At the DFT-r2SCAN level, a pair made of a N interstitial defect and a substitutional Bi atom (Nᵢ–Bi_Si) in Si-I (charge 0, Cs symmetry, local vibrational mode: the highest of 3) shows a share of the mode's kinetic energy (on the defect's N) of 0.80, a share of the mode's kinetic energy (on a Si 1.71 Å from the defect's N) of 0.08, a share of the mode's kinetic energy (on a Si 1.74 Å from the defect's N) of 0.07, a share of the mode's kinetic energy (on a Si 1.76 Å from the defect's N) of 0.04 and an angle of the motion from a ⟨111⟩ direction (for the defect's N) of 8 degrees.